Formula  Symmetry  System  Method  Remark  Result
Cr₂Co  Fd-3m  -  r2SCAN  doubtful: a missing or small moment may come from starting with too little spin, or none  average DOS within approximately ±0.2 eV of the Fermi level 0.914 states/eV per atom
Cu₂AgSb  P4/mmm  -  HSE06  -  mean atomic volume 16.4 Å³/atom
Sr₂LuAsO₆  C2/m  -  HSEsol  -  calculated minimum direct band gap 5.404 eV
Pd2CuSn  P4/mmm  at 4 GPa  LDA  -  calculated E_gap 0.00 eV
Si₅Ge₃Sn₂  Cm  +1.5% uniaxial strain along [001], other dimensions held  SevenNet-0 (machine-learned potential)  -  total energy per atom referenced to zero strain 1.425 meV/atom; uniaxial normal stress (compression negative) 1.302 GPa
Ce₂Se₂BrCl  P-4m2  -  HSE06  doubtful  calculated E_gap 1.34 eV
Ba2TcO4  I4/mmm  -  MACE-MPA-0 (machine-learned potential)  -  C44 37.13 GPa; ν_VRH 0.294; polycrystalline longitudinal elastic wave velocity vl 4.688 km/s; S-wave velocity of the polycrystalline material 2.533 km/s; Debye temperature from elastic wave velocities 335.6 K
SrHfN₂O₈  P-3  -  HSE06  -  calculated minimum direct band gap 5.917 eV
SC16 gallium arsenide  -  -4.5% uniaxial strain along [111]  GFN1-xTB (tight binding)  -  total energy per atom referenced to zero strain 12.06 meV/atom; uniaxial normal stress (compression negative) -3.872 GPa
Ga₄NAs₃  Pmm2  -  r2SCAN  -  mean atomic volume 19.5 Å³/atom
CoAg  P2₁/m  -  r2SCAN  -  average DOS within approximately ±0.2 eV of the Fermi level 0.548 states/eV per atom; average Fermi velocity 4.271 10⁵ m/s; spin polarization near the Fermi level -53.75 %; G_Hill 38.47 GPa; Young's modulus (Voigt–Reuss–Hill average) 104.9 GPa; largest atomic spin magnetic moment 2.051 μB
Zr₆CSb  R-3  -  HSE06  -  average DOS within approximately ±0.2 eV of the Fermi level 0.326 states/eV per atom